{"formula": "chalcopyrite InLiTe2", "sg": "I-42d, #122", "xc": "LDA", "lowest ω_opt(Γ) (< 0 if imaginary) [cm⁻¹]": 35.24}
{"formula": "CsF6Nb", "sg": "R-3, #148", "case": "-1% uniaxial strain parallel to [0001]", "xc": "MACE-MPA-0 (machine-learned potential)", "remark": "doubtful", "strain energy E_s [meV/atom]": 0.191, "uniaxial tensile stress (negative in compression) [GPa]": -0.291}
{"formula": "Ge4TaTi", "sg": "F222, #22", "xc": "PBEsol", "formation energy per atom [eV atom⁻¹]": -0.42}
{"formula": "NiSi4V", "sg": "R-3m, #166", "xc": "PET-OMat-S (machine-learned potential)", "remark": "without LO-TO splitting", "highest-frequency Γ mode without LO–TO splitting [cm⁻¹]": 384}
{"formula": "BrCsGeI2", "sg": "Cm, #8", "xc": "r2SCAN", "remark": "doubtful: it includes the strain energy of another functional's geometry", "formation energy per atom [eV atom⁻¹]": -1.16}
{"formula": "Au8Mg3Pd", "sg": "P-4m2, #115", "xc": "PBEsol", "DOS within ~0.4 eV of E_F [states/eV per atom]": 0.299}
{"formula": "BaHgS2", "sg": "R-3m, #166", "xc": "SevenNet-l3i5 (machine-learned potential)", "bulk elastic modulus [GPa]": 24}
{"formula": "Se4TiW", "sg": "P-6m2, #187", "xc": "PBE+D3(BJ)", "formation energy per atom [eV atom⁻¹]": -0.76}